According to PET-MAD-S 1.6+D3(BJ) (machine-learned potential), the sodium indium bromide Na₄InBr₅ (I4/m, no. 87) has a volume per atom of 28 Å3/atom.
At the DFT-r2SCAN level, the (010) surface plane of Mg₂YAu intermetallic (Cmcm, no. 63) (t_film = 15.2 Å) shows a near-Fermi-level density of states (DOS, window half-width ≈ 0.2 eV) of 0.558 states/eV per atom.